DFT results

rVV10 predicts that monoclinic Sn2PtWS3Se5 (Pm) has an average distance from Pt to its 6 nearest neighbors of 2.536 angstrom and an average distance from W to its 6 nearest neighbors of 2.534 angstrom.